{"formula": "Ca3Ni7Ge2", "sg": "R-3m", "xc": "r2SCAN meta-GGA", "ρ_calc [g/cc]": 6.22, "ΔE vs. competing phases [meV atom⁻¹]": 50, "energy of cohesion [eV per atom]": 4.17, "density of states at the Fermi energy [per eV per atom]": 0.46}
{"formula": "molybdenum trioxide", "sg": "P4/ncc", "xc": "r²SCAN+U", "ρ_calc [g/cc]": 4.38, "ΔE vs. competing phases [meV atom⁻¹]": 18, "measured": "MoO3 (orthorhombic layer structure, Pbnm, Pnma): density = 4.709 g/cm³ (298 K, from lattice parameters)"}
{"formula": "ZrBe2", "sg": "Fd-3m", "xc": "r2SCAN meta-GGA", "ρ_calc [g/cc]": 4.54, "energy of cohesion [eV per atom]": 4.54, "density of states at the Fermi energy [per eV per atom]": 0.33, "measured": "ZrBe2 (P6/mmm): density = 4.429 g/cm³ (X-ray density)"}
{"formula": "Li2ZnTiO4", "sg": "Pmn21", "xc": "r2SCAN meta-GGA", "ρ_calc [g/cc]": 3.59, "ΔE vs. competing phases [meV atom⁻¹]": 28, "energy of cohesion [eV per atom]": 5.12}